According to r2SCAN, niobium-doped α-Ga2O3, R-3c, with Nb substituting for 1.56% of the Ga atoms (6.5×10²⁰ /cm³) (periodic dopants in charge state q = 0, undoped lattice parameters from r2SCAN, w/o SOC) (remark: not checked against measurements; dopant states pin the Fermi level, so the carrier count is an estimate) has a mean energy of the second-lowest majority-spin niobium d level in the conduction band above the valence band maximum of 4.78 eV, a bottom of the second-lowest majority-spin Nb d level in the conduction band above the valence band edge of 4.77 eV, an upper edge of the second-lowest majority-spin Nb d resonance in the conduction band relative to the VBM of 4.84 eV, a niobium (Nb) d level filling, second-lowest majority-spin level in the conduction band of 0.0 % and a Nb-projected weight of the second-lowest majority-spin Nb d level within the conduction band of 75 %.